HSE run on monoclinic Zn5MgO6 (100) (C2/m, No. 12), 19.1 Å film finished: computed band gap = 2.72 eV
PBEsol+DMFT run on triclinic Ni6Ir2Mn (P-1, No. 2) (remark: not the ground state) finished: computed band gap = 0.00 eV
HSE run on BaZnGe (P63/mmc), (11-20) surface, 8.8 Å film finished: computed band gap = 0.54 eV
r2SCAN+D3(BJ) run on monoclinic Ta2Sr2O7 (110) (C2/m, No. 12), 5.6 Å film finished: computed band gap = 4.37 eV; vs measured: bulk Ta2Sr2O7 (Cmcm): band gap = 4.5 eV
HSE run on orthorhombic Ru6TaHf5 (Immm, No. 71) finished: computed band gap = 0.00 eV
LDA run on monoclinic SnCa4GeTe6 (C2/m, No. 12) finished: computed band gap = 1.05 eV
GGA-PBEsol run on orthorhombic IrRu3 (100) (Imm2, No. 44), 8.1 Å film finished: computed band gap = 0.00 eV
rev-vdW-DF2 run on hexagonal Al3IrRu2Sc3 (10-10) (P-62m, No. 189), 5.9 Å film finished: computed band gap = 0.00 eV
r²SCAN run on PdZr6Se2, film with its surfaces parallel to the (10-10) planes, about 13 Å thick (on the ordered crystal's own axes), with Ti for the outermost Zr finished: computed band gap = 0.00 eV
GGA-PBEsol run on tetragonal InZn3Ca4 (100) (I4/mmm, No. 139), 5.2 Å film finished: computed band gap = 0.00 eV
HSE run on orthorhombic VTaSi (001) (Pnma, No. 62), 15.7 Å film finished: computed band gap = 0.00 eV
HSE run on CoNi2Zn (R-3m), (11-20) surface, 5.0 Å film finished: computed band gap = 0.00 eV